[r²SCAN+rVV10] SiO2(101) (α-cristobalite, 4.9 single silanols/nm²), band of the umbrella of CH3 bonded to N (4 modes per cell) at the reacting site after the step O-Mo(NMe2)3* → O-MoH(NMe2)2* + MeN=CH2 (earlier: Mo(NMe2)4 binds at O-H and loses NMe2 as HNMe2), slab model with a cell area of 1.6 nm² (remark: such values missed their lab check in r2SCAN+rVV10; the product may have lower forms): ω_harm (lowest mode of the band) = 1409 cm^-1, ν̃_harm of the band's highest-wavenumber component = 1453 cm^-1
[r²SCAN on HSE06 geometries] HfSiO4 (I41/amd), Ti on Hf's site, charge -1, spin 1/2, about D2d symmetry: total spin population on the Hf atoms = 0.01 electrons, total spin population on the O atoms = 0.06 electrons, total spin population on the Si atoms = 0.01 electrons, total spin population on the Ti atoms = 0.92 electrons
[binary-encounter-Bethe (BEB) theory on G0W0 levels//ωB97X-D3(BJ)] gaseous Cu(N2), name: (dinitrogen)copper (remark: not checked against measurements): total electron-impact ionization cross section at the peak = 7.64 Å², electron energy at the peak of the ionisation cross section = 91 eV
[r2SCAN meta-GGA] monoclinic HfO2 (P21/c), Al on Hf's site next to S on O's site, charge +3, on the O site with 3 Hf at 2.04 to 2.14 Å (remark: such values missed their lab check): initial-state chemical shift of the oxygen 1s binding energy for one atom 2.0 Å from the centre of the defect, referenced to the perfect lattice = 2.83 eV, initial-state chemical shift of the oxygen 1s binding energy for one atom 2.1 Å from the centre of the defect, referenced to the perfect lattice = 2.73 eV, initial-state O 1s core-level binding-energy shift relative to the perfect crystal (single atom 2.3 Å from the defect center, lower value of the 2 inequivalent sites at that distance) = 0.40 eV, initial-state ΔE_B(O 1s) w.r.t. perfect crystal (one atom at r = 2.3 Å from defect center, higher-valued of 2 site types at this r) = 0.50 eV, initial-state chemical shift of the oxygen 1s binding energy for one atom 2.6 Å from the centre of the defect, referenced to the perfect lattice = 0.61 eV, initial-state chemical shift of the oxygen 1s binding energy for one atom 2.7 Å from the centre of the defect, referenced to the perfect lattice = 0.65 eV
[a collision-limit estimate on ωB97M-V//PBE0-D3(BJ) with Lindemann falloff] gas-phase reaction CH3C(CH3)NCHCH2 → CH3C(CH3)N + CH2CH (remark: not checked against measurements): log10 of an upper bound on the rate constant in s⁻¹ at 300 °C, in 100 Pa of N2 = -13.7
[HSE06 on r²SCAN geometries] silicon carbide (P6_3mc, #186), 6H phase, sheared along [2-1-10] on (0001), remaining stresses zero (remark: on a coarse k-mesh that may miss the band edges): bandgap at the r2SCAN peak stress = 0.80 eV
[HSE06 hybrid DFT] aluminum nitride, Pd(Al) defect, charge +1, spin 1, about C3v symmetry, nucleus: Al with 4 N at 1.88 to 1.98 Å, 4.82 Å from the atom with the most spin: ²⁷Al quadrupolar coupling constant = 7.23 MHz, nuclear quadrupole coupling asymmetry η = 0.00, ∫(ρ↑ − ρ↓) dV over the atom's Voronoi cell = 0.001 electrons
[HSE06 hybrid DFT] a Si vacancy near the interface of SiO2 on Si0.75Ge0.25(110) strained to Si, 4.7 Å into the Si0.75Ge0.25 from interface 1, at a site bonded to 1 Ge + 3 Si (remark: one site in one model; this method missed its lab check): (-1/-2) charge transition level above the a-SiO2 VBM = 4.67 eV, energy from the -1/-2 transition level up to the amorphous SiO2 CBM = 2.80 eV
[PBEsol on rescaled r²SCAN geometries] rhodium silicide (P2_13, #198), freestanding 1.3-nm-diameter nanowire oriented along the [111] direction, 84 atoms per unit cell, composition Rh42Si42, T = 300 K, transport along the wire axis (remark: not checked against measurements; partly reconstructed from the ideal cut): ballistic conductance G with a rigid -0.2 eV shift of the Fermi level = 1.37 G₀, ballistic conductance G with a rigid -0.1 eV shift of the Fermi level = 1.75 G₀, ballistic conductance G with a rigid +0.1 eV shift of the Fermi level = 1.71 G₀, ballistic conductance G with a rigid +0.2 eV shift of the Fermi level = 1.75 G₀
[r2SCAN meta-GGA] amorphous gallium zinc oxide with an atomic Ga:Zn ratio of 1:2, O atom (bonded to 4 Zn; 3.79 Å from the defect) at an O vacancy (charge 0; the missing O was bonded to 1 Ga and 3 Zn; nearest metals Zn at 1.7 Å, Zn at 1.8 Å, Zn at 1.9 Å, Ga at 3.0 Å and Zn at 3.2 Å) (remark: such values missed their lab check; a learned potential made the glass; includes a lasting rearrangement of the glass): ¹⁷O quadrupolar coupling constant C_Q = 2.49 MHz, asymmetry parameter of the nuclear quadrupole interaction = 0.80
[HSE06 on r²SCAN geometries] non-crystalline In–Ga–Zn oxide with [In]:[Ga]:[Zn] = 2:1:3, Zn atom (bonded to 4 O; 2.79 Å from the defect) at an O vacancy holding one H (charge -1; as H on metal; the missing O was bonded to 3 In and 1 Zn; nearest metals In at 2.0 Å, Zn at 2.4 Å, In at 2.4 Å, In at 2.5 Å and Zn at 2.9 Å) (remark: such values missed their lab check; a learned potential made the glass; metals trap two of the electrons, and in HSE06 such forms are almost never as stable as charge +1; includes a lasting rearrangement of the glass): QCC C_Q for Zn-67 = 24.4 MHz
[PBE0-D3(BJ)] gas-phase reaction MoCl5(AsH3) → MoCl5 + AsH3 (remark: this method missed its lab check): ΔS of reaction at T = 298 K and p = 1 bar = 145 J/(mol K)
[r2SCAN meta-GGA] alpha-alumina (R-3c, #167), V(O)-Ga(Al) pair, total spin moment of 1 μB in the -1 charge state and 0 μB in the -2 charge state: configuration coordinate displacement ΔQ for the -1/-2 transition = 3.45 amu^½ Å, largest atomic displacement between the -1 and -2 charge states = 0.36 Å
[r2SCAN meta-GGA] amorphous In-Ga oxide (In:Ga = 1:1), O atom (bonded to 2 In and 1 Ga; 3.64 Å from the defect) at interstitial H (charge +1; as a hydroxyl; nearest metals Ga at 2.4 Å, Ga at 2.5 Å, In at 2.6 Å, In at 2.6 Å and In at 2.7 Å) (remark: such values missed their lab check; a learned potential made the glass; the sign means little, as η is near 1): ¹⁷O quadrupolar coupling constant C_Q = 3.75 MHz, asymmetry parameter of the nuclear quadrupole interaction = 0.90
[r²SCAN+rVV10] a shorted capacitor of tetragonal (P4mm) PbTiO3 (001) between Pt(001) electrodes, 17 cation planes thick, ending in PbO, fcc Pt strained to fit the film, abrupt single-domain model, with Ba in place of all the outermost cations at its top interface, polarized toward the top interface, at the interface that the polarization points away from (remark: not checked against measurements): distance along the interface normal from the film's last cations to the 1st electrode layer = 2.57 Å, buckling Δz of the first electrode plane = 0.31 Å, Q_Bader/A of the electrode's nearer half = 0.64 e/nm², average atoms-in-molecules (AIM) charge q(O) of the film's outermost oxygen = -1.09 e, max. height of film O above the film's terminating cation layer = 0.40 Å
[LAK on r²SCAN geometries] W-doped Zn2SnO4 (P4122), 12.5% W_Zn, 3.1×10²¹ cm⁻³, neutral dopants periodically arranged on sites of symmetry 2 with 6-fold oxygen coordination, undoped lattice constants from r2SCAN, SOC omitted (remark: not checked against measurements): doping-induced shift of the lowest sublevel of the split conduction band edge (majority spin) = -0.284 eV, lowest majority-spin CBM sublevel spectral weight = 32 %, change in energy on doping of the second-lowest component of the split majority-spin conduction band edge = -0.069 eV, share of spectral weight in the second-lowest sublevel of the split CBM, majority spin = 66 %
[r²SCAN+rVV10] one H atom on free-standing monolayer h-BN with a four-atom hole (one N and its three neighbours) whose 6 rim atoms each carry one H, where the atom lands (remark: within the noise): highest harmonic normal-mode frequency of the guest with all host atoms fixed = 164 cm^-1, 2nd highest harmonic vibrational frequency of the guest (sheet fixed) = 104 cm^-1, frozen-sheet harmonic wavenumber, 3rd highest guest mode, signed (negative for imaginary) = -136 cm^-1
[rev-vdW-DF2] (110)-oriented silicon with hydrogen surface termination outside the reaction site, band of the twist of BH2 bonded to two Ge (mixed with the wag of H bonded to B and Ge; one mode per cell) at the reacting site after the step B2H6(g) → BH3* + BH3(g) (at two bonded surface atoms (bare Ge and bare Ge)), slab model with a cell area of 1.3 nm² (remark: not checked against measurements; the product may have lower forms): per-cell infrared absorption intensity for light polarized normal to the surface = 1.6 km/mol
[r²SCAN+rVV10] germanium dangling bond with two Ge neighbors and one O neighbor, near the interface between Ge(001) and GeO2, 0.9 Å into the Ge from interface 1, total charge 0, reaction: among the atoms of Ge-H + HCl, a step that breaks Ge-H and O-H and forms Ge-Cl and H-H (remark: one path at one site in one model; the products have a lower arrangement; not checked against measurements): energy of the reaction end point, taking the isolated charge-neutral passivated site plus HCl(g) as zero = 0.97 eV
[HSE06 hybrid DFT] beta-Ga2O3 (C2/m), Be on Ga's site, charge 0, spin 1/2, on the Ga site with 4 O at a mean 1.84 Å, about Cs symmetry, nucleus: Be with 3 O at 1.60 to 1.65 Å, part of the defect, 1.98 Å from the atom with the most spin: isotropic ⁹Be HFCC a_iso = 2.07 MHz, axial hyperfine constant (A∥ − a_iso)/2 of the ⁹Be nucleus = -1.02 MHz, ⁹Be nuclear quadrupolar coupling constant C_Q = 1.33 MHz, nuclear quadrupole coupling asymmetry η = 0.10, ∫(ρ↑ − ρ↓) dV over the atom's Voronoi cell = -0.006 electrons, net s-electron spin within the atom's projector augmented-wave sphere = -0.001 electrons
[optB86b-vdW on r²SCAN geometries] molybdenum disilicide (I4/mmm, #139), K(Mo) defect, rich limits from the elemental reference phases or the onset of spontaneous vacancy formation, neglecting secondary compound phases (remark: not checked against measurements; may not be converged with the cell's size): defect formation energy of dissolved K, Mo-rich chemical potentials, bulk K reference = 7.99 eV, defect formation energy of dissolved K, Si-rich chemical potentials, bulk K reference = 6.61 eV
[r²SCAN+rVV10//rev-vdW-DF2] atomic iodine adsorbed on the Al-terminated (110) surface of Al3Ta with 8.6 preadsorbed carbon atoms per nm², periodic surface cell of 1.4 square nanometres (remark: the same calculation in rev-vdW-DF2 missed its lab check on clean surfaces; the surface itself rearranges; the layer rearranges into a lower form than its reference; the layer has a lower arrangement that the search missed; may include a further rebuilding of the surface): binding energy to the surface (negative if bound) = -4.07 eV
[HSE06 on r²SCAN geometries] non-crystalline In–Ga–Zn oxide with [In]:[Ga]:[Zn] = 3:2:1, O atom (of a hydroxyl; neighbours Zn at 2.08 Å (which has 4 O), In at 2.15 Å (6 O), In at 2.32 Å (6 O); H at 0.999 Å; 1.0 Å from the defect) at interstitial H (charge +1; as a hydroxyl; nearest metals In at 2.5 Å, Zn at 2.5 Å, Zn at 2.8 Å, In at 2.9 Å and In at 3.0 Å) (remark: such values missed their lab check; a learned potential made the glass; the sign means little, as η is near 1): ¹⁷O quadrupolar coupling constant C_Q = 4.62 MHz, asymmetry parameter of the nuclear quadrupole interaction = 0.93
[RPBE] Ta impurity at the bcc W Σ5 (310)[001] symmetric tilt GB, GB solute coverage = 1.26 atoms nm⁻² (remark: the same calculation in r2SCAN missed its lab check): segregation energy at the most stable site, relative to the most stable site in bulk W (negative = bound) = -0.12 eV